Formula, Symmetry, System, Functional, Excess magnetic moment of the highest-moment element at the surface relative to the bulk [Bohr magnetons]
orthorhombic CuMnS2, Pnma, -, the study of a magnetic slab (r²SCAN), -0.04
Co2TiSi, Fm-3m, -, the study of a magnetic slab (r²SCAN), -0.38
MnCo2As, Fm-3m, face: (1 1 0), the study of a magnetic slab (r²SCAN), 0.36
Co3SeS5, P21, -, the study of a magnetic slab (r²SCAN), 0.03
LiMn2Si2Te6, P312, -, the study of a magnetic slab (r²SCAN), -0.13
orthorhombic Rb2MgMn2ZnAs4, C222, -, the study of a magnetic slab (r²SCAN), 0.00
L21 Co2MnAl, -, -, the study of a magnetic slab (r²SCAN), 0.55